a-SiO₂ with one OH per six Si and one extra Mo atom, charge +3, Fermi level at mid-gap, mean over cells' lowest sites / r2SCAN+rVV10 on r2SCAN geometries (remark: not checked against measurements; the glass is a bond-switching model; the glass settled further in some cells) / heat of solution relative to bulk Mo 6.71 eV / insertion energy relative to an isolated Mo atom 0.73 eV
an extra Ni atom in hydrogenated amorphous silicon carbonitride (SiCN:H) with 39% H, charge -1, Fermi level at mid-gap, mean over cells' lowest sites / r2SCAN+rVV10 on r2SCAN geometries (remark: not checked against measurements; the glass is a bond-switching model) / heat of solution relative to bulk Ni 2.08 eV / insertion energy relative to an isolated Ni atom -2.76 eV
tantalum nitride Ta₄N₃ (I4/mmm), Ni_Ta center, an ordered alloy, the lowest of the inequivalent sites / DFT (r2SCAN) (remark: not checked against measurements) / solution energy of Ni relative to bulk Ni and bulk Ta 1.38 eV
Al interstitial in a-Ta₄N, relaxed from the largest voids, mean over sites / RPBE on r2SCAN geometries (remark: not checked against measurements; a learned potential made the glass) / heat of solution relative to bulk Al -0.33 eV
bond-switch-generated a-SiO₂ of normal density, one CO molecule, at one cell's lowest site, centred 3.03 Å from the nearest atom of the undisturbed glass, closest contact O to O 2.96 Å / PBE0-D3(BJ) on r2SCAN+rVV10 geometries (remark: not checked against measurements; the glass is a bond-switching model) / solution energy E_sol (gas-phase reference, negative = bound) -0.29 eV
titanium nitride Ti₂N (P4₂/mnm), Ge_N center / PBEsol on r2SCAN geometries (remark: not checked against measurements) / E_sol(Ge) vs. bulk Ge and N₂ 6.14 eV
W (Pm-3n), Oᵢ center, most stable site, O next to 5 W, O taken from H2O with release of H2 / PBEsol on rescaled r2SCAN geometries (remark: the same calculation in r2SCAN missed its lab check on heats of solution) / solution energy without ZPE correction 2.04 eV / solution energy with zero-point vibrational energy (ZPVE) evaluated at the r2SCAN level 1.85 eV
Ru interstitial in a-W₆₄B₂₀N₁₆, relaxed from the largest voids, mean over sites / DFT (r2SCAN) (remark: not checked against measurements; a learned potential made the glass) / heat of solution relative to bulk Ru 0.64 eV
added Cd atom in organosilicate glass (SiCOH), methyl-to-silicon ratio 2:3, charge +1, Fermi level at mid-gap, mean over cells' lowest sites / DFT (r2SCAN) (remark: not checked against measurements; the glass is a bond-switching model) / heat of solution relative to bulk Cd 2.07 eV / insertion energy relative to an isolated Cd atom 1.00 eV
organosilicate glass (SiCOH) with CH3/Si = 1/3 (Si₃₀C₁₀O₅₅H₃₀ model), one Kr atom, at one cell's lowest site, centred 3.23 Å from the nearest atom of the undisturbed glass, closest contact Kr to H 3.25 Å / rev-vdW-DF2 on r2SCAN+rVV10 geometries (remark: not checked against measurements; the glass is a bond-switching model) / solution energy E_sol (gas-phase reference, negative = bound) -0.28 eV
Ni₂Al₃ intermetallic (P-3m1), oxygen trapped by the nickel vacancy, O next to 4 Al, including the vacancy's formation, O taken from O2 gas, removed Ni referred to the pure element / r2SCAN+rVV10 on rescaled r2SCAN geometries (remark: not checked against measurements) / solution energy without ZPE correction -1.64 eV / solution energy with zero-point vibrational energy (ZPVE) evaluated at the r2SCAN level -1.62 eV
W2C (P-31m), Cu on W's site, rich limits set by the pure elements or spontaneous vacancies, ignoring other compounds / optB86b-vdW on r2SCAN geometries (remark: not checked against measurements) / E_sol(Cu), W-rich, μ_Cu = E_bulk(Cu) 1.20 eV / E_sol(Cu), C-rich, μ_Cu = E_bulk(Cu) 1.12 eV
an extra In atom in amorphous SiOCN with 11% H, charge +3, Fermi level at mid-gap, mean over cells' lowest sites / PBEsol on r2SCAN geometries (remark: not checked against measurements; the glass is a bond-switching model; the glass settled further in some cells) / heat of solution relative to bulk In 6.90 eV / insertion energy relative to an isolated In atom 4.17 eV
Al3Sc (Pm-3m), interstitial O, most stable site, O next to 3 Al and 1 Sc, O taken from O2 gas / PBEsol on rescaled r2SCAN geometries (remark: not checked against measurements) / solution energy without ZPE correction -2.89 eV / solution energy with zero-point vibrational energy (ZPVE) evaluated at the r2SCAN level -2.85 eV
amorphous hydrogenated silicon carbonitride (a-SiCN:H) containing 21 at.% hydrogen (Si₄₆N₃₂C₂₆H₂₈ model), one Xe atom, at one cell's lowest site, centred 2.35 Å from the nearest atom of the undisturbed glass, closest contact Xe to H 2.47 Å / r2SCAN on r2SCAN+rVV10 geometries (remark: not checked against measurements; the glass is a bond-switching model; bonds of the glass change; counted from a lower form of the glass) / solution energy E_sol (gas-phase reference, negative = bound) 0.23 eV
Mo2N (I41/amd), Mn on N's site / optB86b-vdW on r2SCAN geometries (remark: not checked against measurements; the host's order may not be its lowest; the perfect host can distort, which makes this less sure) / E_sol(Mn) vs. bulk Mn and N₂ 4.48 eV
an extra Zn atom in densified amorphous SiO2, charge +1, Fermi level at mid-gap, mean over cells' lowest sites / HSE06 on r2SCAN geometries (remark: not checked against measurements; the glass is a bond-switching model) / insertion energy relative to an isolated Zn atom 0.75 eV
Si interstitial in a-TiN, relaxed from the largest voids, mean over sites / DFT (r2SCAN) (remark: not checked against measurements; a learned potential made the glass; the glass settled further at some sites) / heat of solution relative to bulk Si 0.56 eV
Ni₃Al intermetallic (Pm-3m), oxygen trapped by the nickel vacancy, O next to 4 Ni, including the vacancy's formation, O taken from O2 gas, removed Ni referred to the pure element / DFT (r2SCAN) (remark: not checked against measurements; run without spin, though r2SCAN would give the crystal moments) / solution energy without ZPE correction 0.04 eV / zero-point-corrected energy of solution ΔE_sol 0.06 eV
additional copper atom in an amorphous SiOCN matrix containing 11% hydrogen, charge -1, Fermi level at mid-gap, mean over cells' lowest sites / PBEsol on r2SCAN geometries (remark: not checked against measurements; the glass is a bond-switching model) / heat of solution relative to bulk Cu 2.37 eV / insertion energy relative to an isolated Cu atom -1.71 eV
Sn interstitial in a-Ti₄₂Si₈N₅₀, relaxed from the largest voids, mean over sites / PBEsol on r2SCAN geometries (remark: not checked against measurements; a learned potential made the glass; the glass settled further at some sites) / heat of solution relative to bulk Sn 0.35 eV
an extra Zr atom in amorphous TaN, relaxed from the largest voids, mean over sites / RPBE on r2SCAN geometries (remark: not checked against measurements; a learned potential made the glass) / heat of solution relative to bulk Zr -0.82 eV
titanium silicide TiSi₂ (Fddd), Mo_Si center / RPBE on r2SCAN geometries (remark: not checked against measurements) / solution energy of Mo relative to bulk Mo and bulk Si 1.60 eV
NiAl intermetallic (Pm-3m), Sn_Al center / DFT (r2SCAN) (remark: not checked against measurements) / solution energy of Sn relative to bulk Sn and bulk Al 1.64 eV